DFT results

According to DFT-r2SCAN, BaIr3Sn2 (P6/mmm) has a reflectivity at 450 nm of 43 %, a reflectivity at 550 nm of 60 %, a reflectivity at 633 nm of 62 % and a reflectivity at 650 nm of 60 %.
At the DFT-r2SCAN level, ScNiZn₄ (C2/m) shows a reflectivity at 450 nm of 54 %, a reflectivity at 550 nm of 58 %, a reflectivity at 633 nm of 63 % and a reflectivity at 650 nm of 63 %.